Simulation summary

PBEsol+D3 run on Bi2O2Se (I4/mmm), Zn substituting for Bi, 1 in 10 (remark: doubtful: a missing or small moment may come from starting with too little spin, or none) finished: total magnetization of the cell = 0.000 Bohr magnetons, highest spin moment of any atom = 0.000 Bohr magnetons
r²SCAN run on IrAlO₄ (Cmmm) finished: incompressibility = 251 GPa
r²SCAN run on BaSrBiAt (R3m), K substituting for Sr, 1 in 7 finished: length of lattice vector a = 5.055 angstrom, lattice parameter c = 25.00 angstrom, mean dopant-site bond length (CN = 6) = 3.640 angstrom, change in average atomic volume = 0.606 %
MS0 run on YScSe2 (Cm) finished: volume per atom = 22.4 Å^3/atom
MS-B86bl run on SrAuAs (P-6m2), (11-20) surface, 4.4 Å film (remark: doubtful: it includes the strain energy of another functional's geometry) finished: surface energy σ = 0.72 J/m^2
HSE run on ScCu₅ (F4̄3m) finished: Poisson's ratio (Hill) = 0.343
HSE run on ZnTiO₃ (P1̄), neutral O monovacancy (2-fold site), 30-atom cell finished: average displacement of first-nearest-neighbor atoms away from the defect site = -0.174 angstrom, largest atomic shift in the host crystal = 0.538 angstrom
HSEsol run on In2TiF6 (C2/m), (010) surface, 7.5 Å film finished: calculated band gap = 2.87 eV
r²SCAN run on Au₂Cu (I4/mmm), Hg substituting for Au, 1 in 18 finished: length of lattice vector a = 2.952 angstrom, lattice parameter c = 10.78 angstrom, mean dopant-site bond length (CN = 12) = 2.874 angstrom, change in average atomic volume = 0.660 %
r2SCAN+rVV10 run on BaAuNiSn₂ (P4/nmm) finished: formation enthalpy = -0.53 eV per atom
HSE12 run on ordered BaAg₂Ga₁.₅Al₀.₅ (C222), neutral Al-on-Ag antisite defect (site 1 of 3), 30-atom cell finished: mean density of states in a window of roughly ±0.4 eV centred on E_F = 0.436 states/eV per atom
PBEsol+SOC run on La2ZnVO6 (R-3) finished: net magnetization = 0.10 Bohr magnetons per atom
HSE run on Ag₂SiSSe₂ (Cmc2₁) finished: calculated band gap = 1.84 eV
r²SCAN run on Zr₅Pb₃Se (P6₃/mcm), Te substituting for Se, 1 in 4 finished: substitution energy E_sub = 1.74 eV
HSEsol run on CoPtNi2 (P4mm), (110) surface, 5.5 Å film (remark: doubtful: it includes the strain energy of another functional's geometry) finished: surface energy σ = 2.01 J/m^2
r2SCAN+D4 run on CuSO₄ (P2₁/m), 2D sheet, 2 layers (remark: not the ground state) finished: VBM depth below vacuum = 7.70 eV
WC run on (010) MgCd₂S₃ surface (Cmc2₁), 3.5 Å film finished: conduction band minimum below the vacuum level = 3.11 eV
r2SCANh run on NaO (C2/m) finished: calculated band gap = 3.70 eV
r²SCAN run on (001) Ag₇Cu₂ surface (P1̄), 12.0 Å film finished: ⟨d_NN⟩ = 2.647 angstrom, slab thickness between the outermost nuclei = 10.72 angstrom, closest atom–atom distance = 2.556 angstrom
r2SCAN+rVV10 run on Zn₂HfO₄ (Pbam) finished: m_h* (harmonic average over directions) = 1.387 mₑ
optPBE-vdW run on (110) CaSn₂S₃ surface (I4/mmm), 8.6 Å film finished: conduction band minimum below the vacuum level = 3.39 eV
GGA-PBEsol run on Y₆In₂N (Fm3̄m) finished: formation enthalpy = -0.73 eV per atom
r²SCAN run on TiMoNi₄Si₉ (Cm), Co substituting for Ni (site 4 of 4), 1 in 12 finished: substitution energy E_sub = -0.41 eV
HSE run on NiWO₄ (P2/c), Au substituting for Ni, 1 in 4 (remark: not the ground state) finished: calculated HOMO-LUMO energy gap ΔE_HL = 1.254 eV, total magnetization of the cell = 7 Bohr magnetons, highest spin moment of any atom = 1.766 Bohr magnetons